Computed values

β-Ga2O3, nearest-neighbor V_Ga–Sn_Ga pair, charge -1, spin 1/2, on the Ga site with 4 O at a mean 1.84 Å and the Ga site with 4 O at a mean 1.84 Å, about Cs symmetry, nucleus: Ga with 6 O at 1.93 to 2.11 Å, 1.99 Å from the atom with the most spin, mean of 2 alike by DD-PBE0 on HSE06 geometries (remark: this charge is never the stable one) → nuclear quadrupole coupling constant (NQCC) of gallium-69 10.6 MHz, N↑ − N↓ in the atom's Voronoi cell -0.007 electrons
wurtzite GaN (#186), nearest-neighbor Mn_Ga–Mg_Ga pair, charge 0, spin 3/2, about Cs symmetry, nucleus: Ga with 4 N at 1.94 to 1.95 Å, 3.22 Å from the atom with the most spin, mean of 2 alike by PBEsol on HSE06 geometries → nuclear quadrupole coupling constant (NQCC) of gallium-69 5.09 MHz, N↑ − N↓ in the atom's Voronoi cell 0.017 electrons